DFT results

According to SevenNet-0 (machine-learned potential), a neutral S-on-Sn antisite (next to 4 S and 2 Se) in TiSn3S6Se2 (C2) (24-atom cell, from the pure elements) has an E_f of 2.12 eV.
According to PBEsol, Ge_Sb in enargite-type Cu₃SbS₄ (1 in every 4 substituted) has a substitution energy of -1.06 eV.
According to PBEsol, Pd₂Ta (Immm) has a formation energy from the elements of -0.49 eV atom⁻¹.
At the GLLB-SC level, Mg₅SrSe₆ (C2/m) shows a directionally averaged hole effective mass (harmonic mean) of 0.463 m_e.
According to r2SCAN, Y_Ba in CrBaS₂ (P4/nmm) (1 in every 8 substituted) (remark: doubtful) has a M_tot per cell of 0.213 Bohr magnetons and a maximum site-projected spin moment of 3.556 Bohr magnetons.
At the PBEsol level, the (110) MnMoTa₂ surface (P4/mmm) (film thickness 8.8 Å) shows a work function φ of 4.66 eV.
At the r2SCAN+D3(BJ)-ATM+SOC level, BiNa₂Fr (Pmmn) shows a calculated bandgap of 0.00 eV.
According to PBEsol, Mo_W in V₂WTaC₄ (P2/m) (1 in every 4 substituted) has a density of states within about 0.4 eV of the Fermi energy of 0.479 states/eV per atom.
At the r2SCAN level, neutral Va_Au in Cu₂AuSiS₄ (I4̄2m) (32-atom simulation cell) (remark: doubtful: the average over energy may be far from the value at the Fermi level itself, and can even change the other way) shows a density of states within about 0.4 eV of the Fermi energy of 0.578 states/eV per atom.
At the TASK level, neutral Va_Sb in CuSbS₂ (P1̄) (32-atom simulation cell) shows a calculated largest eigenvalue gap in the neighborhood of the Fermi level of 1.522 eV and a calculated HOMO-LUMO gap of 0.000 eV. When CuSbS2 (Pnma) is measured, the optical gap is 1.5 eV (surface oxidised to antimony oxide, optical measurements).
According to vdW-DF-cx, CuBa₂P₂O₈ (C2/m) (remark: not the ground state) has a magnetic moment of 0.00 μB/atom.
According to r2SCAN+SOC, Ga₄Y (Imma) (remark: doubtful: it includes the strain energy of another functional's geometry) has a formation energy from the elements of -0.44 eV atom⁻¹.
According to r2SCAN, the (112̄0) ilmenite TiNiO₃ surface (film thickness 10.0 Å) (remark: not the ground state) has a calculated bandgap of 1.52 eV.
According to r2SCAN, neutral Va_Se (3-fold site) in Ga₂SSe₂ (Cm) (supercell size: 30 atoms, reference: pure elements) has an E_f of 3.11 eV.
According to PBEsol, the (112̄0) VPbAsO₆ surface (P312) (film thickness 7.5 Å) has a conduction band minimum below the vacuum level of 5.16 eV.
At the r2SCAN level, the (10-10) surface of Fe3Al2Ge (P63/mmc) (12.6 Å film) shows a density of states within about 0.2 eV of the Fermi energy of 0.477 states/eV per atom, a near-E_F spin polarization of -24.04 % and a maximum site-projected spin moment of 2.721 Bohr magnetons.